{"compound": "a free-standing (001) film of 6 cation layers cut from monoclinic (P21/c) HfO2", "system": "2×1 cell, bare, doped with 2 Sc for Hf and 1 O vacancy per 53 Å² cell, dopants in the middle layers", "method": "r2SCAN+rVV10", "remark": "not checked against measurements; the k-mesh can miss a band edge", "E_vac − E_VBM at the surface with the higher E_vac [eV]": 7.41, "IP (surface with the lower vacuum level) [eV]": 6.93, "electron affinity of the surface with the higher vacuum level [eV]": 3.84, "EEA on the low-vacuum-level side of the slab [eV]": 3.36, "calculated band gap (counting any surface states) [eV]": 3.57}
{"compound": "freestanding ZrO2 membrane with (001) faces and 6 cation layers, derived from the monoclinic P21/c polymorph", "system": "2 × 1 lateral supercell, no passivation, Nd_Zr ×2 and V_O ×1 per 54 Å² cell, dopants in the mid-slab layers", "method": "r2SCAN+rVV10", "remark": "not checked against measurements; the doped film is only metastable; the k-mesh can miss a band edge; 4f levels left out", "E_vac − E_VBM at the surface with the higher E_vac [eV]": 8.13, "IP (surface with the lower vacuum level) [eV]": 7.57, "electron affinity of the surface with the higher vacuum level [eV]": 4.49, "EEA on the low-vacuum-level side of the slab [eV]": 3.93, "calculated band gap (counting any surface states) [eV]": 3.64}
{"compound": "Pca2_1 HfO2 (111) slab in vacuum (6 cation layers)", "system": "polarization along c, 1×2 surface cell, positive and negative polar surfaces bearing 2 OH⁻ and 2 H⁺ respectively, Al-doped (2 on Hf sites, with 1 O vacancy, per 90 Å² cell), dopants in the surface cation layer on the negative side", "method": "r2SCAN+rVV10", "remark": "not checked against measurements; includes a lasting rearrangement of the host; sensitive to the arrangement of H; the k-mesh can miss a band edge", "ionisation energy EI on the P+ side [eV]": 6.51, "ionisation energy at the polarisation's negative face [eV]": 6.23, "electron affinity (positive polarization face) [eV]": 2.08, "electron affinity of the negative polar surface [eV]": 1.81, "calculated band gap (counting any surface states) [eV]": 4.43}
{"compound": "slab model of the antipolar orthorhombic Pbca ZrO2 (210) surface (free-standing, 8 cation layers)", "system": "indexing cell 10.1 Å × 5.3 Å × 5.1 Å, H2O uptake of 6 per 74 Å² per side", "method": "one-shot HSE06 on r2SCAN+rVV10 orbitals and geometries", "remark": "not checked against measurements; sensitive to the arrangement of H; the k-mesh can miss a band edge", "ionization energy averaged over both surfaces [eV]": 7.15, "mean electron affinity of the two faces [eV]": 1.51, "calculated band gap (counting any surface states) [eV]": 5.64}
{"compound": "slab model of the antipolar orthorhombic Pbca ZrO2 (001) surface (free-standing, 6 cation layers)", "system": "Miller indices referred to the 10.1 × 5.3 × 5.1 Å cell, unpassivated, 1 Al_Zr + 1 H_i per 53 Å² surface cell, dopants in the second cation layer", "method": "one-shot HSE06 on r2SCAN+rVV10 orbitals and geometries", "remark": "not checked against measurements; includes a lasting rearrangement of the host; the k-mesh can miss a band edge", "ionisation energy at the face closer to the dopants [eV]": 8.75, "ionization potential on the side away from the dopants [eV]": 7.54, "electron affinity χ on the dopant side [eV]": 3.87, "electron affinity of the far surface [eV]": 2.67, "calculated band gap (counting any surface states) [eV]": 4.88}
{"compound": "freestanding HfO2 membrane with (001) faces and 6 cation layers, derived from the monoclinic P21/c polymorph", "system": "2×1, no adsorbates, 2 In_Hf + 1 V_O / 53 Å², dopants in the outermost cation layer", "method": "r2SCAN+rVV10", "remark": "not checked against measurements; the k-mesh can miss a band edge", "ionisation energy at the face closer to the dopants [eV]": 7.33, "ionization potential on the side away from the dopants [eV]": 7.40, "electron affinity χ on the dopant side [eV]": 4.34, "electron affinity of the far surface [eV]": 4.41, "calculated band gap (counting any surface states) [eV]": 2.99}
{"compound": "slab model of the antipolar orthorhombic Pbca HfO2 (201) surface (free-standing, 8 cation layers)", "system": "indexing cell 10.0 Å × 5.2 Å × 5.0 Å, H2O uptake of 3 per 74 Å² per side", "method": "r2SCAN+rVV10", "remark": "the same calculation in HSE06 missed its lab check; sensitive to the arrangement of H; the k-mesh can miss a band edge", "bulk-based ionization potential (IP) of the surface with higher E_vac [eV]": 7.38, "E_vac − E_VBM(bulk) on the side with the lower vacuum level [eV]": 7.02}
{"compound": "a free-standing (101) film of 6 cation layers cut from tetragonal (P42/nmc) Hf0.5Zr0.5O2", "system": "indexed on a 3.6 × 3.6 × 5.2 Å cell, Hf and Zr in alternate planes, bare, doped with 1 Zn for Hf and 1 O vacancy per 45 Å² cell, dopants in the middle layers", "method": "r2SCAN+rVV10", "remark": "not checked against measurements; the doped film is only metastable; the k-mesh can miss a band edge", "E_vac − E_VBM at the surface with the higher E_vac [eV]": 7.15, "IP (surface with the lower vacuum level) [eV]": 6.91, "electron affinity of the surface with the higher vacuum level [eV]": 2.80, "EEA on the low-vacuum-level side of the slab [eV]": 2.55, "calculated band gap (counting any surface states) [eV]": 4.36}
{"compound": "a free-standing (001) film of 6 cation layers cut from monoclinic (P21/c) HfO2", "system": "2×1 cell, bare, doped with 2 Sm for Hf and 1 O vacancy per 53 Å² cell, dopants in the middle layers", "method": "r2SCAN+rVV10", "remark": "not checked against measurements; the doped film is only metastable; the k-mesh can miss a band edge; 4f levels left out", "E_vac − E_VBM at the surface with the higher E_vac [eV]": 7.42, "IP (surface with the lower vacuum level) [eV]": 6.86, "electron affinity of the surface with the higher vacuum level [eV]": 3.77, "EEA on the low-vacuum-level side of the slab [eV]": 3.21, "calculated band gap (counting any surface states) [eV]": 3.65}
{"compound": "Pca2_1 Hf0.5Zr0.5O2 (001) slab in vacuum (6 cation layers)", "system": "c polar axis, Hf and Zr ordered in alternate planes, 1×2 lateral cell, 2 pairs of OH⁻ (positive face) and H⁺ (negative face), 2 Ga at Hf sites plus 1 O vacancy per 53 Å² cell, dopants in the surface cation layer of the positive face", "method": "one-shot HSE06 on r2SCAN+rVV10 orbitals and geometries", "remark": "not checked against measurements; sensitive to the arrangement of H; the k-mesh can miss a band edge", "ionisation energy EI on the P+ side [eV]": 7.52, "ionisation energy at the polarisation's negative face [eV]": 6.46, "electron affinity (positive polarization face) [eV]": 2.38, "electron affinity of the negative polar surface [eV]": 1.32, "calculated band gap (counting any surface states) [eV]": 5.14}
{"compound": "Pca2_1 HfO2 (100) slab in vacuum (6 cation layers)", "system": "polar axis c, 1×2 cell, bare, doped with 1 Y for Hf and 1 interstitial H per 51 Å² cell, dopants in the middle layers", "method": "one-shot HSE06 on r2SCAN+rVV10 orbitals and geometries", "remark": "not checked against measurements; the doped film is only metastable; the k-mesh can miss a band edge", "E_vac − E_VBM at the surface with the higher E_vac [eV]": 8.45, "IP (surface with the lower vacuum level) [eV]": 8.20, "electron affinity of the surface with the higher vacuum level [eV]": 3.02, "EEA on the low-vacuum-level side of the slab [eV]": 2.77, "calculated band gap (counting any surface states) [eV]": 5.43}
{"compound": "free-standing La2O3 (0001) thin film of 4 cation layers (hexagonal, P-3m1)", "system": "indices based on a 3.9 × 3.9 × 6.1 Å unit cell, 2×2 supercell, coverage of 1 NH3 per 53 Å² on each side", "method": "HSE06 on r2SCAN+rVV10 geometries", "remark": "this method missed its lab check; sensitive to the arrangement of H; the k-mesh can miss a band edge", "IP (bulk VBM, average of both sides) [eV]": 5.19}
{"compound": "Pca2_1 Hf0.5Zr0.5O2 (001) slab in vacuum (6 cation layers)", "system": "polar axis c, Hf and Zr in alternate planes, 1×2 cell, with 2 × (OH⁻ added on the positive face and H⁺ added on the negative face), doped with 1 Ce for Hf per 53 Å² cell, dopants in the outermost cation layer at the polarization's negative face", "method": "r2SCAN+rVV10", "remark": "not checked against measurements; sensitive to the arrangement of H; the k-mesh can miss a band edge", "ionisation energy EI on the P+ side [eV]": 6.76, "ionisation energy at the polarisation's negative face [eV]": 6.33, "electron affinity (positive polarization face) [eV]": 4.73, "electron affinity of the negative polar surface [eV]": 4.30, "calculated band gap (counting any surface states) [eV]": 2.03}
{"compound": "a free-standing (100) film of 6 cation layers cut from cubic (fluorite, Fm-3m) CeO2", "system": "at +2% biaxial strain, bare", "method": "r2SCAN+rVV10", "remark": "not checked against measurements; the k-mesh can miss a band edge", "ionization energy averaged over both surfaces [eV]": 7.11, "mean electron affinity of the two faces [eV]": 5.33, "calculated band gap (counting any surface states) [eV]": 1.78}
{"compound": "brookite TiO2(010) (Pbca, free-standing slab, 6 cation layers)", "system": "indexing cell 9.2 Å × 5.4 Å × 5.1 Å, H2O uptake of 2 per 47 Å² per side", "method": "one-shot HSE06 on r2SCAN+rVV10 orbitals and geometries", "remark": "not checked against measurements; sensitive to the arrangement of H; the k-mesh can miss a band edge", "ionization energy averaged over both surfaces [eV]": 7.92}
{"compound": "β-Ga2O3 film (C2/m phase, (100) orientation, free-standing, 6 cation layers)", "system": "indexed on a 12.2 × 3.0 × 5.8 Å cell, 2×1 cell, bare, doped with 1 Mg for Ga and 1 interstitial H per 35 Å² cell, dopants in the middle layers", "method": "r2SCAN+rVV10", "remark": "not checked against measurements; the k-mesh can miss a band edge", "E_vac − E_VBM at the surface with the higher E_vac [eV]": 7.28, "IP (surface with the lower vacuum level) [eV]": 7.10, "electron affinity of the surface with the higher vacuum level [eV]": 4.54, "EEA on the low-vacuum-level side of the slab [eV]": 4.36, "calculated band gap (counting any surface states) [eV]": 2.74}